Calculated properties

At the r²SCAN level, cubic GaCuPdMg in F-43m shows an ε<sub>2</sub>^inter(0.5 eV) of 37, an ε<sub>2</sub>^inter(0.75 eV) of 8.1, an ε<sub>2</sub>^inter(1 eV) of 3.1, an ε<sub>2</sub>^inter(1.25 eV) of 1.7, an ε<sub>2</sub>^inter(1.5 eV) of 1.1 and an ε<sub>2</sub>^inter(2 eV) of 0.50. According to r2SCAN+U, tetragonal NiMgO<sub>2</sub> in P4/mmm has an electron effective mass of 1.30 mₑ. According to r²SCAN, K3NaPu2O6 in C2/c has an electron effective mass of 9.00 mₑ. According to r²SCAN, TlBeScS3 in Cmcm has an average atomic basin volume of thallium from Bader analysis of 29.6 Å³, an average atomic basin volume of beryllium from Bader analysis of 2.1 Å³, an average atomic basin volume of scandium from Bader analysis of 9.9 Å³ and an average atomic basin volume of sulfur from Bader analysis of 29.4 Å³. At the r²SCAN level, the 119Sn Mössbauer spectrum of LaMgSn2 in I-42m shows a mean IS (vs. CaSnO<sub>3</sub> or SnO<sub>2</sub>) of 2.10 mm/s. At the HSE06 level, monoclinic FeCoLaSrO<sub>6</sub> in Cm shows a calculated bandgap of 0.88 eV. According to r²SCAN, monoclinic CsAcSe<sub>2</sub>O<sub>6</sub> in C2/c has a mean Bader charge on cesium atoms of 0.89 e, a mean Bader charge on actinium atoms of 2.40 e, a mean Bader charge on selenium atoms of 2.00 e and a mean Bader charge on oxygen atoms of -1.22 e. According to r2SCAN+rVV10, orthorhombic SnHg<sub>2</sub>I<sub>2</sub> in Cmmm has a mean Bader charge on mercury atoms of 0.05 e, a mean Bader charge on tin atoms of 0.88 e and a mean Bader charge on iodine atoms of -0.49 e.